In<sub>2</sub>Ga<sub>3</sub>Sb<sub>5</sub> (indium gallium antimonide) (No. 119), (1 0 0) face, t<sub>film</sub> = 6.7 Å by r2SCAN+rVV10 → electron affinity 4.5 eV